DFT results

crystal  system  theory  shortest nonbonded C···W distance between adsorbate C and surface W [angstrom]
benzene adsorbed on W(110), with half a layer of O in threefold hollows (2×1)  molecular adsorbate, areal density 0.88 nm⁻²  r2SCAN+rVV10  3.38